First-principles data

When a Ga dangling bond (backed by three N) near the interface of SiO2 on the polar faces of GaN (0.7 Å into the GaN from interface 1, the Ga face, (0001), of GaN against SiO2, total charge 0, reaction: among the atoms of Ga-H + HF, a step that breaks Ga-O and F-H and forms Ga-F and H-H) is calculated with RPBE (remark: one path at one site in one model; the H2 is bound to the site; an end point may not be fully relaxed; the path dips below its end; not checked against measurements), the E$_{FS}$ relative to isolated neutral passivated site + HF(g) is -0.23 eV.